DFT results

With r2SCAN, we obtain for an O atom (bonded to 3 In; to 3 In and 1 Zn without the defect; 3.51 Å from the defect) at interstitial H (charge +1; as a hydroxyl; nearest metals In at 2.6 Å, In at 2.7 Å, In at 2.8 Å, In at 2.9 Å and Ga at 3.1 Å) in amorphous InGaZnO_x (In/Ga/Zn molar ratio 4/2/3) (remark: such values missed their lab check; a learned potential made the glass; the sign means little, as η is near 1) a C_Q (e²qQ/h) of ¹⁷O of -2.99 MHz and an EFG asymmetry parameter η of 0.95.
Calculations on an O atom (bonded to 2 Ga and 1 Zn; 2.55 Å from the defect) at an O vacancy (charge +2; the missing O was bonded to 3 Ga and 1 Zn; nearest metals Ga at 2.4 Å, Ga at 2.4 Å, Ga at 2.5 Å, Zn at 2.7 Å and Zn at 3.0 Å) in amorphous GaZnO_x (Ga/Zn = 2/1) with LAK on r2SCAN geometries (remark: such values missed their lab check; a learned potential made the glass; includes a lasting rearrangement of the glass; the sign means little, as η is near 1) yield a C_Q (e²qQ/h) of ¹⁷O of -5.46 MHz.
With r2SCAN, we obtain for an O atom (bonded to 1 In and 2 Ga at 1.81 to 2.21 Å) in amorphous InGaO_x (In/Ga = 1/2) (no defects, quench #6) (remark: such values missed their lab check; a learned potential made the glass) a C_Q (e²qQ/h) of ¹⁷O of 5.38 MHz and an EFG asymmetry parameter η of 0.70.
Calculations on an O atom (bonded to 1 Ga and 3 Zn at 1.85 to 2.05 Å) in amorphous In-Ga-Zn oxide (In:Ga:Zn = 1:4:1) (defect-free, quenched sample 4) with HSE06 on r2SCAN geometries (remark: such values missed their lab check; a learned potential made the glass; the sign means little, as η is near 1) yield a C_Q (e²qQ/h) of ¹⁷O of -2.79 MHz.
Calculations on an O atom (bonded to 3 In and 1 Zn at 1.98 to 2.48 Å) in amorphous InZnO_x (In/Zn = 1/1) (no defects, quench #7) with HSE06 on r2SCAN geometries (remark: such values missed their lab check; a learned potential made the glass) yield a C_Q (e²qQ/h) of ¹⁷O of -1.61 MHz.
With LAK on r2SCAN geometries, we obtain for an O atom (bonded to 2 In and 1 Ga; 3.32 Å from the defect) at an O vacancy (charge 0; the missing O was bonded to 1 In and 2 Ga; nearest metals Ga at 1.5 Å, Ga at 1.7 Å, In at 2.7 Å, Ga at 3.3 Å and Zn at 3.6 Å) in amorphous InGaZnO_x (In/Ga/Zn molar ratio 3/2/1) (remark: such values missed their lab check; a learned potential made the glass) a C_Q (e²qQ/h) of ¹⁷O of 5.10 MHz.
Calculations on an O atom (bonded to 4 In; 3.22 Å from the defect) at interstitial H (charge +1; as a hydroxyl; nearest metals Ga at 2.4 Å, In at 2.6 Å, In at 2.7 Å, In at 2.8 Å and In at 3.1 Å) in amorphous In-Ga oxide (In:Ga = 3:1) with HSE06 on r2SCAN geometries (remark: such values missed their lab check; a learned potential made the glass; the sign means little, as η is near 1) yield a C_Q (e²qQ/h) of ¹⁷O of -2.24 MHz.
With LAK on r2SCAN geometries, we obtain for an O atom (bonded to 1 In, 1 Ga and 1 Zn; 2.66 Å from the defect) at interstitial H (charge -1; as H on metal; nearest metals In at 1.7 Å, Ga at 2.5 Å, Ga at 3.1 Å, Ga at 3.1 Å and In at 3.2 Å) in amorphous InGaZnO_x (In/Ga/Zn molar ratio 1/2/1) (remark: such values missed their lab check; a learned potential made the glass; usually not the lowest form at this charge) a C_Q (e²qQ/h) of ¹⁷O of 3.96 MHz.
With HSE06 on r2SCAN geometries, we obtain for an O atom (bonded to 2 In and 1 Ga; 3.76 Å from the defect) at interstitial H (charge -1; as H on metal; nearest metals Ga at 1.6 Å, In at 2.3 Å, In at 2.9 Å, In at 3.5 Å and In at 3.6 Å) in amorphous In-Ga oxide (In:Ga = 2:1) (remark: such values missed their lab check; a learned potential made the glass; usually not the lowest form at this charge; includes a lasting rearrangement of the glass) a C_Q (e²qQ/h) of ¹⁷O of 5.93 MHz.
With LAK on r2SCAN geometries, we obtain for an O atom (bonded to 1 In and 3 Zn; 3.63 Å from the defect) at an O vacancy (charge 0; the missing O was bonded to 1 In, 1 Ga and 2 Zn; nearest metals Zn at 1.8 Å, In at 1.9 Å, Zn at 1.9 Å, Ga at 2.5 Å and Zn at 3.4 Å) in amorphous InGaZnO_x (In/Ga/Zn molar ratio 1/1/2) (remark: such values missed their lab check; a learned potential made the glass) a C_Q (e²qQ/h) of ¹⁷O of 3.64 MHz.
With HSE06 on r2SCAN geometries, we obtain for an O atom (bonded to 2 In and 2 Zn; 2.75 Å from the defect) at an O vacancy (charge +2; the missing O was bonded to 2 In, 1 Ga and 1 Zn; nearest metals Ga at 1.6 Å, Zn at 1.9 Å, In at 2.5 Å, In at 2.7 Å and In at 3.3 Å) in amorphous InGaZnO_x (In/Ga/Zn molar ratio 2/1/2) (remark: such values missed their lab check; a learned potential made the glass; includes a lasting rearrangement of the glass) a C_Q (e²qQ/h) of ¹⁷O of -2.78 MHz.
With HSE06 on r2SCAN geometries, we obtain for an O atom (bonded to 3 Ga; 2.98 Å from the defect) at an O vacancy (charge 0; the missing O was bonded to 1 In and 2 Ga; nearest metals Ga at 1.7 Å, Ga at 1.8 Å, In at 2.6 Å, In at 3.2 Å and Zn at 3.5 Å) in amorphous In-Ga-Zn oxide (In:Ga:Zn = 2:3:1) (remark: such values missed their lab check; a learned potential made the glass) a C_Q (e²qQ/h) of ¹⁷O of 4.63 MHz.